YAgO2 in R-3m by r2SCAN → magnetization M 0.00 μB/atom